First-principles data

## (101)-oriented α-cristobalite SiO2 with a single-silanol surface concentration of 4.9 × 10¹⁴ cm⁻², C atom (in C5H5O3Ru; bonded to H, 2 C and Ru; one of 3 alike) of the adsorbed product of the step O-Ru(C5H5)* + O3 → O-Ru(C5H5O3)* (earlier: RuCp2 binds at O-H and loses Cp as CpH), at a coverage of 0.61/nm²
r2SCAN+rVV10 results
remark: the product may have lower forms
bond length C-H: 1.08 Å
shortest bond length C-C: 1.42 Å
longest bond length C-C: 1.51 Å
bond length C-Ru: 2.14 Å
height above the adsorbate-free surface's top heavy atom: 2.1 Å

## NbB2 (niobium diboride) in P6/mmm, germanium diffusion via vacancies, replacing niobium, with a niobium-site vacancy as its partner
DFT (r2SCAN) results
remark: not checked against measurements; the ideal crystal is unstable in this method; an upper bound; activation energies built on it missed their lab check
migration barrier (within the (001) plane): 4.26 eV
upper bound on the migration barrier (in all three dimensions): 7.10 eV
top of the highest hop in which the guest moves (above the lowest guest-vacancy pair): 0.41 eV

## beta-Ga2O3 in C2/m, interstitial N, neutral, 1 unpaired electron, 1e20 defects/cm³, axes b < c < a
r2SCAN + T-matrix and Boltzmann transport results
remark: this method missed its lab check; leaves out scattering by the defect's spin or reorientation
lattice thermal conductivity at 300 K (along a): 13.0 W/(m K)
lattice thermal conductivity at 300 K (along b): 20.0 W/(m K)
lattice thermal conductivity at 300 K (perpendicular to a and b): 16.7 W/(m K)

## ZnSe (F-43m) with Cu on 3.12% of the Zn sites (6.9×10²⁰ cm⁻³), periodic array of neutral dopants, at the undoped r2SCAN lattice, no spin-orbit coupling
TASK on r2SCAN geometries results
remark: not checked against measurements; its carriers are neither clearly free nor bound; the valence band edge is ill-defined
mean energy of the majority-spin Cu d level in the valence band (above the valence band edge): -0.22 eV
bottom of the majority-spin Cu d level in the valence band (above the valence band edge): -0.53 eV
top of the majority-spin Cu d level in the valence band (above the valence band edge): -0.08 eV
filling of the majority-spin Cu d level in the valence band: 100 %
share on Cu of the majority-spin Cu d level in the valence band: 33 %